With LDA, we obtain for a neutral S vacancy (next to 2 Mo and 1 V) in Mo3VS4Te4 [Imm2] (24-atom cell, from the pure elements) (remark: doubtful: it includes the strain energy of another functional's geometry) a defect formation enthalpy ΔHf of 3.0 eV.
Calculations on a neutral Cl-on-Br antisite defect (Cl_Br) (site 2 of 2) in Cs2IrClBr5 [No. 107] (36 atoms per supercell, pure elements as reference) with r²SCAN (remark: doubtful: the cells may be in different spin or electronic states, so their differences needn't come from the stated change) yield a defect formation enthalpy ΔHf of -0.3 eV.
With HSE, we obtain for a neutral Se vacancy (V_Se) (site 1 of 4) in Mg2Pb5Se7 [No. 2] (28 atoms per supercell, pure elements as reference) (remark: doubtful: it includes the strain energy of another functional's geometry) a defect formation enthalpy ΔHf of 2.5 eV.
With PET-OMat-S (machine-learned potential), we obtain for a neutral Sc-on-In antisite (site 1 of 2) in NaScIn2Cl6 [R3] (30-atom cell, from the pure elements) a defect formation enthalpy ΔHf of -0.5 eV.